DFT results

Formula; System; Functional; Remark; Result
reaction NiCl2* + SiH3* → NiCl* + SiH3Cl* on Ni-terminated δ-Ni2Si(100) (axes b < a < c); -; r2SCAN+rVV10//rev-vdW-DF2; this method puts whole depositions too far uphill; reaction energy relative to isolated adsorbed species, without coadsorbate interactions 0.45 eV
h-BN-like GaN with 18.8% Zr and 6.25% compensating vacancies on the cation sublattice, constrained to be planar; no applied stress, one SQS realization with cell contents Ga36Zr9N48; DFT (r2SCAN); the same calculation in HSE06 missed its lab check; calculated VBM–CBM gap (counting any defect levels) 1.94 eV
HNMe2 adsorbed on fluorinated α-Al2O3(0001), with 15.3 bridging F per nm²; coverage 0.73 per nm², intact; RPA+rSE@PBEsol//r2SCAN+rVV10; not checked against measurements; energy of adsorption, negative when adsorption is favorable -0.22 eV
amorphous InGaZnO4 with 6.9 OH groups/nm²; "surface O atom (bonded to Ga, and to Zn of the adsorbate; 0.7 Å above the adsorbate-free surface's top heavy atom) beside the adsorbed product of the step O-H* + O-ZnEt* → (O)2Zn* + C2H6 (earlier: ZnEt2 binds at O-H and loses Et as C2H6), surface coverage 0.86 nm⁻²"; r2SCAN on r2SCAN+rVV10 geometries; "one small patch, and a learned potential made the glass; the surface is metastable, as it has a lower form; the product may have lower forms"; "ground-state partial charge on O from Bader analysis -1.15 e; Bader charge of O with the core hole (hole charge included) -0.70 e"
pristine Pt(111); "reaction Ru(tmm)(CO)3 → Ru(tmm)(CO)2* + CO* (Ru(tmm)(CO)3 = tricarbonyl(trimethylenemethane)ruthenium) at a full inhibitor layer of (dimethylamino)trimethylsilane (bound by SiMe3(NMe2) → SiC5H14N* + ½ H2; 1.8 per nm²), 1.67 nm² slab cell, gas phase at 10 Pa"; transition-state theory on r2SCAN+rVV10; "not checked against measurements; from a constrained structure, not a true saddle; the inhibitors move aside, over an unknown barrier; the top may be a constrained point on the way into the layer; with estimated vibrations"; "Arrhenius activation energy for reaction from the adsorbed state (250 °C) 0.85 eV; log₁₀ of the Arrhenius prefactor for the surface reaction starting from the adsorbed state, in s⁻¹, at 250 °C 12.1; common logarithm of the forward reaction rate coefficient (per second, from the adsorbed state) at 250 °C 3.9; log10 of the backward rate constant (s⁻¹) at 250 °C -11.7; log10 of the probability of reaction per gas-surface collision at 250 °C -9.6"
low-cristobalite SiO2(101) carrying 4.9 single silanol (≡Si–OH) sites per nm²; "etch step (*O)2Si(OH)2 + H2O(g) → (*O)Si(OH)3 + *OH (H2O breaking the Si-O back bond; once the site has reacted with 1 H2O), supercell cross-section 1.63 nm²"; rev-vdW-DF2//r2SCAN+rVV10; "r2SCAN+rVV10 missed its lab check on barriers; a higher saddle may lie on the way"; "intrinsic activation barrier (referenced to the adsorbed reactants) 1.34 eV; TS energy relative to isolated reactants 0.62 eV; reverse activation energy 0.78 eV"
α-In2Se3-like Ga2Se3 homobilayer in AcBbA BcCaB registry (bottom layer tetrahedral side up, top layer tetrahedral side down); bottom-up stacking notation, uppercase anions; DFT (LDA); not checked against measurements; "vertical distance between the nearest atomic planes of adjacent layers 3.097 Å; potential step (top vacuum minus bottom vacuum) -28.7 mV; interlayer C-mode frequency (rigid-layer approximation) 12.9 1/cm; layer-breathing mode (LBM) frequency for rigid layers 22.8 1/cm; average electrostatic potential at the top-layer atoms relative to the bottom-layer atoms -31.2 mV"
trisilylamine adsorbed on bare TiN(100); molecular adsorption, coverage 0.86 nm⁻²; r2SCAN+rVV10; at best metastable, as a reacted form is lower in r2SCAN+rVV10; "shortest adsorbate–surface N–Ti distance 2.42 Å; shortest adsorbate–surface H–Ti distance 1.98 Å; shortest adsorbate–surface Si–N distance 1.75 Å; largest Si-H bond length change upon adsorption 0.141 Å; largest Si-N bond length change upon adsorption 0.094 Å"